Simulation summary

r2SCAN gives the (11-20) face of ordered RuTe<sub>1.75</sub>Se<sub>0.25</sub> [R3] (remark: may be polar) a surface energy of 1.15 J/m².
r2SCAN predicts that LiGaS<sub>2</sub> [Pna2<sub>1</sub>] has a net magnetic moment of 0.00 μB per atom.
r2SCAN+rVV10 gives Li4YZnP3 [R3m] a volume of 15.9 Å³ per atom.
r2SCAN predicts that the (001) face of FeAlGe [I4mm] has a surface energy of 1.31 J/m².
r2SCAN+U gives MgV<sub>2</sub>O<sub>5</sub> [Cmcm] a shear modulus of 42 GPa and a Young's modulus of 111 GPa.
Boltzmann equation in r2SCAN+U predicts that PbCu<sub>2</sub>O<sub>2</sub> [C2/c] (temperature: 300) has a mean lattice thermal conductivity at 300 K by the Boltzmann equation in r2SCAN+U of 2.84 W/(m K), a lattice thermal conductivity in its worst direction at 300 K by the Boltzmann equation in r2SCAN+U of 2.48 W/(m K), a ratio of the best direction's lattice thermal conductivity to the worst's at 300 K by the Boltzmann equation in r2SCAN+U of 1.40, a mean width of the phonons, as a share of their frequency, at 300 K by the Boltzmann equation in r2SCAN+U of 2.19 % and a share of the lattice thermal conductivity that is tunnelling between modes at 300 K by the Boltzmann equation in r2SCAN+U of 5.69 %.
r2SCAN+D4 gives alpha-MoO<sub>3</sub> [Pnma] a lattice thermal conductivity along a at 300 K by the Boltzmann equation in r2SCAN of 2.11 W/(m K), a lattice thermal conductivity along b at 300 K by the Boltzmann equation in r2SCAN of 11.30 W/(m K), a lattice thermal conductivity along c at 300 K by the Boltzmann equation in r2SCAN of 9.31 W/(m K), a share of the heat-carrying phonons' scattering that is by four-phonon collisions at 300 K by the Boltzmann equation in r2SCAN of 11.8 %, a free path beyond which half of the heat is carried at 300 K by the Boltzmann equation in r2SCAN of 13.8 nm and a mean lattice thermal conductivity with one isotope of each element at 300 K by the Boltzmann equation in r2SCAN of 7.65 W/(m K).
r2SCAN predicts that YRuO<sub>4</sub> [P2<sub>1</sub>/c] has a volume of 12.0 Å³ per atom.
r2SCAN+rVV10 predicts that Cs<sub>2</sub>AlOHF<sub>5</sub> [P2<sub>1</sub>/c] has a bulk modulus of 34 GPa.
the Bethe-Salpeter equation (on r2SCAN's bands) gives LuBiCl<sub>6</sub> [R-3] a binding energy of the lowest singlet exciton by the Bethe-Salpeter equation of 0.823 eV, a height of the first bright exciton above the lowest singlet of 0.000 meV, a separation of the lowest singlet from the first that isn't dark of 0.000 meV, a total oscillator strength of the first bright exciton of 4.22 per nm³, a best-polarised oscillator strength of the first bright exciton of 6.3 per nm³ and a height of the lowest singlet exciton above the lowest triplet of 561.4 meV.
r2SCAN predicts that ErHPo [P-6m2] has a volume of 20.1 Å³ per atom.
r2SCAN predicts that DyTm<sub>3</sub>Hg<sub>4</sub> [Im-3m] has a formation energy of -0.58 eV per atom.
PBEsol gives the (110) face of Pd<sub>2</sub>Cu<sub>2</sub>H<sub>3</sub> [Cmmm] a work function of 5.07 eV.
r2SCAN+rVV10 predicts that NbO<sub>2</sub>I [Ama2] has a shear modulus of 30 GPa and a Young's modulus of 73 GPa.
HSE06 gives ZnO a theoretical least direct gap of 2.53 eV. In the lab, it shows a band gap of 3.2 eV (bulk).
r2SCAN gives Ti3TaS4 [P-6m2] a formation energy of -1.47 eV per atom.
r2SCAN predicts that the (0001) face of Rb<sub>2</sub>Sn<sub>2</sub>O<sub>3</sub> [R-3m] has a surface energy of 0.25 J/m².
r2SCAN predicts that Hf<sub>2</sub>NbC<sub>3</sub> [P-3m1] has a formation energy of -0.95 eV per atom.
r2SCAN gives ScInO3 [R-3] a volume of 12.2 Å³ per atom.
PBEsol predicts that Cr<sub>6</sub>AlSi<sub>2</sub>B<sub>6</sub> [Cmmm] has a shear modulus of 173 GPa and a Young's modulus of 428 GPa.
r2SCAN+rVV10 gives AlSi<sub>2</sub>C<sub>2</sub>N [P3m1] (temperature: 300, grain: 20) a lattice thermal conductivity along c at 300 K by the Boltzmann equation in r2SCAN of 214.19 W/(m K).
r2SCAN predicts that Nb<sub>4</sub>NiGe [I422] has a mean linear thermal expansion at 300 K in the full quasi-harmonic approximation by r2SCAN of 7.0 10⁻⁶/K, a share of the positive part of the expansion at 300 K that modes with a negative Grüneisen parameter cancel, by r2SCAN of 0.00 % and a mismatch between 8 × 10⁻⁶/K and the mean linear thermal expansion from 300 to 1000 K by r2SCAN of 0.8 10⁻⁶/K.
Boltzmann equation in r2SCAN+U predicts that Ba<sub>2</sub>CuUO<sub>6</sub> [I4/m] (temperature: 300) has a mean width of the phonons, as a share of their frequency, in r2SCAN+U at 300 K of 3.9 % and a share of the lattice thermal conductivity that is tunnelling between modes at 300 K by the Boltzmann equation in r2SCAN+U of 15.71 %.
G0W0@r2SCAN, with spin-orbit coupling where it matters, averaged at 300 K, over all directions predicts that α-GeTe [R3m] (start: r²SCAN, carriers: holes) has a mean hole mass by G0W0 of 0.20 mₑ. Experimentally, GeTe (R3m) has a hole mass of 0.3 m_e (2e+20 carriers per cm³, density-of-states).